Simulation summary

| compound | case | functional | result |
|---|---|---|---|
| cubic diamond (carbon) | substitutional Er | r²SCAN | nearest-neighbour Er–C distance, charge state +2 1.91 angstrom; off-centre displacement of the Er atom at charge +2 0.34 angstrom; nearest-neighbour Er–C distance, charge state +1 1.90 angstrom; off-centre displacement of the Er atom at charge +1 0.42 angstrom; nearest-neighbour Er–C distance, charge state 0 1.92 angstrom; off-centre displacement of the Er atom at charge 0 0.31 angstrom |
| beta-silicon carbide | substitutional Er on the C site | r²SCAN | nearest-neighbour Er–C distance, charge state 0 2.43 angstrom; off-centre displacement of the Er atom at charge 0 0.92 angstrom |